As2 Bi1 Pd4 Sr1 (space group P4/mmm) by DFT-r2SCAN => N(E$_F$) including spin-orbit coupling 0.44 per eV per atom
Al1 Pt5 Sc2 (space group Pbam) by DFT-r2SCAN => N(E$_F$) including spin-orbit coupling 0.58 per eV per atom, atomization energy per atom with SOC 5.84 eV atom⁻¹
Hf1 Ni1 Pt1 Rh1 (space group Pmmm) by DFT-r2SCAN => N(E$_F$) including spin-orbit coupling 0.42 per eV per atom, atomization energy per atom with SOC 6.12 eV atom⁻¹
Gd1 Te4 U1 (space group Imm2) by r²SCAN+rVV10 => N(E$_F$) including spin-orbit coupling 0.54 per eV per atom
Au6 Pt1 Zn1 (space group I4/mmm) by DFT-r2SCAN => N(E$_F$) including spin-orbit coupling 0.34 per eV per atom
B1 Ba2 Pt6 Si1 (space group R$\bar{3}$m) by DFT-r2SCAN => N(E$_F$) including spin-orbit coupling 0.34 per eV per atom
Co1 Sc6 Te5 (space group C2/m) by r²SCAN+rVV10 => N(E$_F$) including spin-orbit coupling 0.20 per eV per atom
Au1 Br6 Cs2 Cu2 (space group C2/m) by r²SCAN+rVV10 => N(E$_F$) including spin-orbit coupling 0.20 per eV per atom
Au1 Ni1 Pd4 (space group Pmmm) by DFT-r2SCAN => N(E$_F$) including spin-orbit coupling 0.87 per eV per atom
Cu1 Ge1 Hf4 (space group I422) by DFT-r2SCAN => N(E$_F$) including spin-orbit coupling 1.13 per eV per atom
Au2 Co1 Zn5 (space group I4/mmm) by DFT-r2SCAN => N(E$_F$) including spin-orbit coupling 0.23 per eV per atom
Nb1 Ni1 Pt1 Rh1 (space group I$\bar{4}$m2) by DFT-r2SCAN => N(E$_F$) including spin-orbit coupling 0.79 per eV per atom, atomization energy per atom with SOC 5.87 eV atom⁻¹
Li1 Sr6 Tl1 (space group I4/mmm) by DFT-r2SCAN => N(E$_F$) including spin-orbit coupling 0.50 per eV per atom
Bi5 In4 Mg3 (space group C2/m) by r²SCAN+rVV10 => N(E$_F$) including spin-orbit coupling 0.38 per eV per atom
La2Ni4AuSb3 (space group P-4m2) by DFT-r2SCAN => N(E$_F$) including spin-orbit coupling 0.46 per eV per atom
Cr4 Mo1 W5 (space group P4/mmm) by DFT-r2SCAN => N(E$_F$) including spin-orbit coupling 0.47 per eV per atom
Au2 Cu9 Pd1 (space group P4/mmm) by DFT-r2SCAN => N(E$_F$) including spin-orbit coupling 0.22 per eV per atom
Ni1 Pt8 (space group I4/mmm) by DFT-r2SCAN => N(E$_F$) including spin-orbit coupling 0.91 per eV per atom, atomization energy per atom with SOC 5.08 eV atom⁻¹
Cr1 Ir5 Mn2 (space group Pbam) by DFT-r2SCAN => N(E$_F$) including spin-orbit coupling 0.78 per eV per atom, atomization energy per atom with SOC 5.53 eV atom⁻¹
Cs3 La2 Pa1 S6 (space group C2/m) by r²SCAN+rVV10 => N(E$_F$) including spin-orbit coupling 0.56 per eV per atom
ScHf5Zr3 (space group P63/mcm) by DFT-r2SCAN => N(E$_F$) including spin-orbit coupling 0.56 per eV per atom, atomization energy per atom with SOC 5.65 eV atom⁻¹
As1 U2 (space group P2$_1$/m) by DFT-r2SCAN => N(E$_F$) including spin-orbit coupling 1.14 per eV per atom
As4 Hf1 Pd4 Ti2 (space group Pm) by DFT-r2SCAN => N(E$_F$) including spin-orbit coupling 0.16 per eV per atom
C3 Sn2 Zr5 (space group R$\bar{3}$m) by DFT-r2SCAN => N(E$_F$) including spin-orbit coupling 0.27 per eV per atom
Al3 Au2 Hf3 Ir1 (space group P$\bar{6}$2m) by DFT-r2SCAN => N(E$_F$) including spin-orbit coupling 0.44 per eV per atom
Al1 Sn1 Y2 (space group P2$_1$/m) by DFT-r2SCAN => N(E$_F$) including spin-orbit coupling 0.65 per eV per atom
La2Pd4Au2Ge (space group I4/mmm) by DFT-r2SCAN => N(E$_F$) including spin-orbit coupling 0.40 per eV per atom
Sb3 Ti5 (space group Pnma) by DFT-r2SCAN => N(E$_F$) including spin-orbit coupling 0.70 per eV per atom
Ba4 Bi1 Pd1 (space group C2/c) by DFT-r2SCAN => N(E$_F$) including spin-orbit coupling 0.65 per eV per atom
Au2 Ba6 Pt1 Zn1 (space group R3) by DFT-r2SCAN => N(E$_F$) including spin-orbit coupling 0.66 per eV per atom
Al1 As1 C2 Ta4 (space group P$\bar{6}$m2) by DFT-r2SCAN => N(E$_F$) including spin-orbit coupling 0.34 per eV per atom
Mg4 Nb1 Pt5 (space group P4/mmm) by DFT-r2SCAN => N(E$_F$) including spin-orbit coupling 0.34 per eV per atom, atomization energy per atom with SOC 4.72 eV atom⁻¹